With rev-vdW-DF2, we obtain for trigonal In2B4N5P (P3m1) a formation energy of 0.32 eV/atom.
With PBE, we obtain for orthorhombic strontium indium iron silicide (Sr2InFeSi2) (Pnma) a formation energy of -0.24 eV/atom.
With PBEsol, we obtain for monoclinic zirconium tantalum tungsten carbide (ZrTa3WC5) (Cm) a formation energy of -0.58 eV/atom.
Calculations on a sheet of Nb2Te3Se with LDA (remark: doubtful: it includes the strain energy of another functional's geometry) yield a formation energy of -0.46 eV/atom.
With SevenNet-l3i5 (machine-learned potential), we obtain for orthorhombic copper zinc oxide (CuZn2O3) (Imm2) a formation energy of -1.03 eV/atom.
Calculations on tetragonal GeZrO3 (P4mm) with PBE yield a formation energy of -2.22 eV/atom.
Calculations on tetragonal KScN2I2 (P4/mbm) with PET-OMat-S (machine-learned potential) yield a formation energy of -0.97 eV/atom.
Calculations on monoclinic Zn4S3Te (Cm) with revPBE yield a formation energy of -0.63 eV/atom.
Calculations on Zr3N (R-3c) with LDA (remark: doubtful: it includes the strain energy of another functional's geometry) yield a formation energy of -1.14 eV/atom.
With LDA, we obtain for tetragonal cobalt nickel silicide (CoNiSi4) (P4/mmm) a formation energy of -0.56 eV/atom.
With PBE, we obtain for monoclinic HfSe2O6 (P21/c) a formation energy of -1.68 eV/atom.
With SCAN, we obtain for trigonal tantalum vanadium carbide (TaVC) (P-3m1) a formation energy of -0.55 eV/atom.
With r2SCAN, we obtain for orthorhombic chromium vanadium oxide (CrVO4) (Cmmm) (remark: doubtful: it includes the strain energy of another functional's geometry) a formation energy of -2.46 eV/atom.
With LDA, we obtain for Sn2CGe (P-4m2) a formation energy of 0.69 eV/atom.
Calculations on orthorhombic strontium magnesium fluoride (SrMgF4) (Pmn21) with LDA yield a formation energy of -4.03 eV/atom.
Calculations on LiAlHf2O6 (P4/mmm) with PBEsol yield a formation energy of -2.46 eV/atom.